Computed values

Calculations on trigonal Li₆NCl₃ (space group P-3m1) with MACE-MPA-0 (machine-learned potential) yield a bulk modulus B of 34 GPa.
Calculations on InPO2 (space group R-3m) with r2SCAN meta-GGA yield a cell volume per atom of 13.9 Å^3/atom.
Calculations on MnNiIrSn (space group Pmmm) with MS-B86bl yield an E_form of -0.24 eV per atom.
Calculations on InGa3P2Sb2 (space group Amm2) with DFT (PBEsol) yield a bulk modulus B of 60 GPa.
Calculations on HfTiC2 (space group Pmmn) (on the lattice of HfZrC2) with WC yield a near-Fermi-level density of states (DOS, window half-width ≈ 0.2 eV) of 0.162 states/eV per atom.
Calculations on monoclinic molybdenum pentafluoride (space group C2/c) with r2SCAN meta-GGA yield a magnetization M of 0.17 μ_B/atom.
With PET-OMAD-S (machine-learned potential), we obtain for tetragonal HfNb₂Al (space group P4/mmm) an E_form of -0.08 eV per atom.
With PET-OMat-S (machine-learned potential), we obtain for monoclinic BaAs₂ (space group P2₁/m) a modulus of rigidity (Hill average) of 18.07 GPa, a VRH Young's modulus of 46.39 GPa, a ν_H of 0.284, a longitudinal sound speed in the polycrystalline material of 3.365 km/s, a shear sound speed (polycrystalline) of 1.849 km/s and a Debye temperature (elastic) of 197.3 K.
With DFT (PBEsol), we obtain for trigonal PtZn₂ (space group P-3m1) a near-Fermi-level density of states (DOS, window half-width ≈ 0.2 eV) of 0.427 states/eV per atom.
Calculations on tetragonal Ti₃Au₂ (space group I4/mmm) with HSE06 hybrid DFT yield a cell volume per atom of 16.9 Å^3/atom.
With HSE06 hybrid DFT, we obtain for cubic SrMg₄Sc (space group F-43m) (+1.6% uniaxial strain along [110]) a near-Fermi-level density of states (DOS, window half-width ≈ 0.2 eV) of 0.586 states/eV per atom, an E_strain of 0.929 meV per atom and an applied uniaxial stress (σ > 0 for tension) of 0.791 GPa.
Calculations on CrGaV2O8 (space group C2/m) with DFT (PBEsol) yield an electron band mass of 1.18 m₀.
With r2SCAN meta-GGA, we obtain for CoGe2 (space group Cmce) (-1.5% biaxial strain in the (100) plane) a cell volume per atom of 13.9 Å^3/atom.
With DFT (PBEsol), we obtain for IrRu (space group Pmma) a longitudinal sound speed in the polycrystalline material of 5.871 km/s, a shear sound speed (polycrystalline) of 3.182 km/s and a Debye temperature (elastic) of 441.9 K.
With revTPSS, we obtain for tetragonal W₂RuNi (space group P4/mmm) a cell volume per atom of 13.6 Å^3/atom.
Calculations on WTe2 (space group R3m) (+1.5% biaxial strain in the (0001) plane) with DFT-LDA yield an E_strain of 5.304 meV per atom and a mean biaxial stress (tension positive) of 2.348 GPa.
Calculations on orthorhombic Ti₂HfCN₂ (space group Imm2) with r2SCAN meta-GGA yield a ρ(300 K) of 18.0 micro-ohm cm.
With HSE12, we obtain for rhombohedral Ba₂SrMn₂O₈ (space group R-3m) (-1.5% biaxial strain in the (0001) plane) a calculated band gap E_g of 4.05 eV.
With PBEsol+DMFT, we obtain for monoclinic Nb₂S₃O (space group Pm) a largest local d moment surviving at long times in the paramagnet of 0.190 Bohr magnetons, a highest instantaneous on-site magnetic moment of the d electrons of 1.654 Bohr magnetons and a quasiparticle mass enhancement of 1.120.
Calculations on hexagonal ScNiMg (space group P-62m) with rev-vdW-DF2 yield an E_form of -0.29 eV per atom.
Calculations on hexagonal TaSiC₂ (space group P6₃mc) with DFT (PBEsol) yield an E_form of 0.09 eV per atom.
Calculations on orthorhombic SrSn₄Se₂S₃ (space group Imm2) with DFT-LDA yield a calculated band gap E_g of 0.15 eV.
With MS2, we obtain for MoTi2Al (space group Fm-3m) a near-Fermi-level density of states (DOS, window half-width ≈ 0.2 eV) of 0.672 states/eV per atom and an average Fermi velocity of 3.171 10⁵ m/s.
Calculations on tetragonal Ta₃PdZn₂ (space group P4/mmm) with DFT (PBEsol) yield a near-Fermi-level density of states (DOS, window half-width ≈ 0.2 eV) of 0.593 states/eV per atom, a modulus of rigidity (Hill average) of 81.74 GPa, a VRH Young's modulus of 214.5 GPa, an elastic stiffness constant C11 of 325.0 GPa, an elastic stiffness constant C12 of 121.9 GPa and an elastic stiffness constant C13 of 138.7 GPa.